Calculated properties

When the reaction BCl2* → BCl* + Cl* (decomposition of an adsorbed fragment; the group's Cl moves to a surface Si atom that is two bonds from its site, and its B atom bonds to a surface Ge atom that is two bonds from its site) at the two atoms of one dimer (Si-BCl2 and Si-Cl) on Si0.5Ge0.5(001)-(2×1) at the Si in-plane lattice parameter (ε = −2.0%), otherwise clean (in-plane supercell area 2.36 nm²) is calculated with r²SCAN+rVV10 (remark: not checked against measurements; one random arrangement of the alloy), the reaction energy (to the product, at the best site found) is -0.25 eV.

When an In atom (bonded to 6 O; 3.52 Å from the defect) at an O vacancy holding one H (charge -1; as H on metal; the missing O was bonded to 3 Ga; nearest metals Ga at 2.0 Å, Ga at 2.2 Å, Ga at 2.2 Å, Ga at 3.4 Å and In at 3.5 Å) in amorphous In-Ga oxide (In:Ga = 1:5) is calculated with LAK on r²SCAN geometries (remark: such values missed their lab check, which had only other elements; a learned potential made the glass; it may ionize in a larger cell; metals trap two of the electrons, and in HSE06 such forms are almost never as stable as charge +1), the quadrupole coupling C_Q of ¹¹⁵In is 139 MHz.

When an N atom (bonded to 3 Si at 1.70 to 1.77 Å; 2.5 Å from the defect's centre; 0.4 Å into the amorphous Si4O5N2 from the interface) at an O vacancy with added NH (charge 0; 0.2 Å into the amorphous Si4O5N2 from the interface) in a stack of Si4O5N2 on (001) silicon is calculated with HSE06 ΔSCF (remark: atoms' shifts narrowly missed their lab check; one small model of the interface), the core-level N 1s binding-energy shift (relative to the mean line inside the amorphous Si4O5N2 without the defect) is -0.65 eV.

When an ordered monolayer of the carboxylic acid C13H10O2 (R-COOH → RCOO* + ½ H2, R = biphenyl-4-yl) on clean Ta(110) (5.21 molecules per square nanometre, with 2 in the computational cell) is calculated with rev-vdW-DF2 (remark: not checked against measurements; a carboxylate has bent over, and binds through its carbon too), the reaction energy per molecule (from the uncoated surface and the gas, negative if favourable) is -3.38 eV and the reaction energy per area (from the uncoated surface and the gas, negative if favourable) is -17.6 eV/nm².